Simulation summary

K$_{2}$V(PO$_{4}$)$_{2}$ (space group P$\bar{3}$, no. 147), element: Li; derived from the filling of voids (a learned potential's choice of filling); specific capacity Q at full Li insertion: 82 mAh/g
FeScSi2O7 (space group C2), element: Li; r²SCAN+U; specific capacity Q at full Li insertion: 97 mAh/g
BeV2O6 (space group C2); r²SCAN+U; specific capacity Q at full Li insertion: 125 mAh/g
KFeSi$_{3}$O$_{8}$ (space group P3, no. 143), element: Li; r²SCAN+U; specific capacity Q at full Li insertion: 85 mAh/g
NiMoO(PO4)2 (space group Pnma); r²SCAN+U; specific capacity Q at full Li insertion: 73 mAh/g
Fe$_{3}$CrV$_{4}$O$_{16}$ (space group C2, no. 5); r²SCAN+U; specific capacity Q at full Li insertion: 77 mAh/g
K$_{4}$MgCrMo$_{2}$O$_{12}$ (space group P$\bar{3}$, no. 147), element: Li; r2SCAN; specific capacity Q at full Li insertion: 43 mAh/g
cubic HfV$_{2}$O$_{7}$ (space group Pa$\bar{3}$, no. 205), element: Li; r²SCAN+U; specific capacity Q at full Li insertion: 17 mAh/g
NiFe$_{2}$Si$_{2}$O$_{8}$ (space group P2$_{1}$/c, no. 14), element: Li; r²SCAN+U; specific capacity Q at full Li insertion: 74 mAh/g